DFT results

formula; symmetry; functional; remark; result
SnPbSe4O12; P-1; r2SCAN; -; "hole eff. mass (directional harmonic avg.) 2.958 m0; maximum zone-centre vibrational frequency of the computational cell 862.4 cm⁻¹; excess enthalpy over a mechanical mixture of P21/c SnSe2O6 and P21/c PbSe2O6 -0.270 meV/atom"
Pb2SrS3; P-3m1; r2SCAN; -; hole eff. mass (directional harmonic avg.) 0.307 m0
KMgAgTe2; I-4m2; TASK; doubtful; hole eff. mass (directional harmonic avg.) 0.781 m0
InGa2Al3Sb6; P3m1; r2SCAN; -; hole eff. mass (directional harmonic avg.) 0.136 m0
ordered Al0.5Ga1.5S2Te; Cm; MS1; -; "hole eff. mass (directional harmonic avg.) 1.827 m0; excess enthalpy over a mechanical mixture of I41md Ga2S2Te and I41md Al2S2Te -0.828 meV/atom"
LiIrSe2; P-3m1; PBEsol; -; "hole eff. mass (directional harmonic avg.) 0.575 m0; Hill-averaged shear modulus G_H 40.85 GPa; VRH-averaged elastic modulus E 102.0 GPa; elastic constant C11 174.2 GPa; elastic constant C12 58.63 GPa"
Ga7P5As2; R3m; PBEsol; -; "hole eff. mass (directional harmonic avg.) 0.204 m0; Hill-averaged shear modulus G_H 50.00 GPa; VRH-averaged elastic modulus E 124.2 GPa; elastic constant C11 155.2 GPa; elastic constant C12 47.10 GPa"
ordered Mg0.25Hg0.5Zn0.25Se0.25Te0.75; Cm; r2SCAN; -; "hole eff. mass (directional harmonic avg.) 0.164 m0; maximum zone-centre vibrational frequency of the computational cell 292.8 cm⁻¹; excess enthalpy over a mechanical mixture of Cm Mg3ZnSeTe3 and Cm Hg3ZnSeTe3 0.334 meV/atom"
MgPbP2; I-42d; GLLB-SC; -; hole eff. mass (directional harmonic avg.) 0.277 m0
ordered PbZnSe1.5Te0.5; Pm; PBEsol; -; "hole eff. mass (directional harmonic avg.) 0.684 m0; Hill-averaged shear modulus G_H 17.92 GPa; VRH-averaged elastic modulus E 47.29 GPa; Poisson's ratio (Hill) 0.320; polycrystalline longitudinal elastic wave velocity v_l 3.163 km s⁻¹"
AlAsO4 (aluminium arsenate); I4_1md; PBEsol; -; "hole eff. mass (directional harmonic avg.) 1.349 m0; Hill-averaged shear modulus G_H 134.8 GPa; VRH-averaged elastic modulus E 335.3 GPa; relative energy vs. the I-4 polymorph -52.90 meV/atom; Poisson's ratio (Hill) 0.243; polycrystalline longitudinal elastic wave velocity v_l 8.919 km s⁻¹"
Ga6N5P; P31m; r²SCAN+rVV10; -; hole eff. mass (directional harmonic avg.) 0.440 m0